LDA on r2SCAN+rVV10 geometries predicts that an M-phase (P21/c) ZrO₂ (001) film with 6 layers of metal ions and vacuum on both sides (2×1 cell, bare, doped with 1 Ce for Zr per 54 Å² cell, dopants in the second cation layer) (remark: not checked against measurements) has a solution energy per Ce, taking up fluorite CeO₂ and giving off monoclinic ZrO₂ of 0.141 eV per Ce and a doping-induced change in the vacuum level difference (dopant-side surface minus opposite surface) of 0.07 eV.
PBEsol ΔSCF on r2SCAN+rVV10 geometries predicts that a surface Zn atom (bonded to 4 O; 1.3 Å below the adsorbate-free surface's top heavy atom; one of 3 alike) beside the adsorbed product of the step O-H* + InEt3 → O-InEt2* + C2H6 on hydroxylated wurtzite ZnO(0001), with 5.6 bridging OH per nm² (coverage 0.92 per nm²) (remark: its lab check passed, but had no case like this; the slab has an unscreened polarization field; the slab's own field lowers the top's lines by roughly 0.2 eV against the substrate's; its calibration, in a metal, may not carry over; the product may have lower forms) has a binding energy Eb of the zinc 2p3/2 level with respect to the vacuum level of the surface without adsorbates (calibrated to one measured line) of 1024.57 eV.
r2SCAN+rVV10 predicts that an O monomer on Rh(100) (remark: the program warned about an electronic state) has a distance to the closest Rh atom at the transition state for the easiest surface hop of 1.89 Å, a zTS − z_top(clean) for the lowest-barrier hop of 1.32 Å, a Bader charge at the transition state for the most favourable hop of -0.76 e and an adatom local spin magnetic moment, magnitude, by Hirshfeld analysis at the saddle of the minimum-barrier hop of 0.00 μB.
r2SCAN+rVV10 gives a surface Si atom (bonded to 3 N, and to O of the adsorbate; 1.7 Å below the adsorbate-free surface's top heavy atom) beside reacted O3 (split into O (on N) and O2 (on Si)) on a-Si₃N₄ with 4.3 F/nm² and 4.3 NH/nm² (coverage 0.86 per nm²) (remark: one small patch, and a learned potential made the glass; the surface is metastable, as it has a lower form; other products may be lower) a d_min(Si–N) of 1.72 Å, a length of the longest silicon–nitrogen bond of 1.78 Å and a substrate–adsorbate bond distance d(Si–O) of 1.67 Å.
DD-r2SCAN gives F on O's site next to Sc on Hf's site in HfO2 in Pca21 (in its lowest form at each charge) (remark: not checked against measurements) a trap level Et − Ev (0/2-) of 6.16 eV, a pressure coefficient of ε(0/-2) − EV of 15 meV/GPa and a d[EC − ε(0/-2)]/dP of -4 meV/GPa.
HSE06 gives fluorine at the nitrogen position next to lithium at the gallium position in wurtzite GaN in P6₃mc (charge +1, spin 1/2, about Cs symmetry, nucleus: N with 4 Ga at 1.95 to 1.96 Å, 3.0 Å from the atom with the most spin, mean of 2 alike) a p-projected spin magnetization within the atom's PAW sphere of 0.034 electrons.
r2SCAN+rVV10//rev-vdW-DF2 predicts that the reaction Ru(cymene)(chd)* → Ru(cyclo[C(CH(CH2)(CH3))CHCHC(CH3)CHCH])(chd)* + H* on Ru(10-15) precovered with 5.9 O per nm² (1.69 nm² cell, chd: 1,3-cyclohexadiene, cymene: p-cymene) (remark: the same calculation in rev-vdW-DF2 missed its lab check on clean surfaces' barriers; the layer rearranges into a higher form than its reference, and a lower one may exist; the search may have missed a lower arrangement of the layer; the clean surface was searched harder than the layer) has a difference in gas-referenced transition-state energy between the covered and clean surfaces (covered − clean) of 2.56 eV.
r2SCAN on HSE06 geometries predicts that aluminum at the hafnium position next to aluminum at the zirconium position in HfZrO₄ in Pc (polar orthorhombic phase, Hf and Zr in alternate (001) planes, charge -1, spin 1/2, about C1 symmetry, nucleus: O with 2 Zr at 2.00 to 2.10 Å and 1 Hf at 2.03 Å, 2.83 Å from the atom with the most spin) (remark: this charge is never the stable one) has a local spin population from Voronoi analysis of 0.018 electrons.
r2SCAN gives Cd on Nb's site in B-Nb2O5 in C2/c a Bader charge of the Cd atom in charge state +3 of 1.42 e, a Bader charge of the Cd atom in charge state +2 of 1.42 e, a Bader charge of the Cd atom in charge state +1 of 1.42 e and a Bader charge of the Cd atom in charge state -3 of 1.42 e.
RPBE//rev-vdW-DF2 gives the reaction AlBr* + H* → Al* + HBr* on Al-terminated D023-ZrAl3(110) (remark: this method puts whole depositions too far uphill) a reaction energy relative to isolated adsorbed species, without coadsorbate interactions of 1.51 eV.
ωB97M-V//ωB97X-D3(BJ) predicts that the gas-phase dissociative ionization e⁻ + Y(NHMe)3 → Y(NHMe)2⁺ + NHMe + 2 e⁻ (remark: not checked against measurements) has a thermochemical onset at 0 K of 9.04 eV.
PBEsol on HSE06 geometries gives titanium at the aluminum position next to zirconium at the aluminum position in wurtzite AlN in P6₃mc (charge -1, spin 1/2, about Cs symmetry, nucleus: Al with 4 N at 1.85 to 1.91 Å, 4.08 Å from the atom with the most spin, mean of 2 alike) (remark: the ground state is unsure) a ²⁷Al CQ of -2.35 MHz and a local spin population from Voronoi analysis of 0.024 electrons.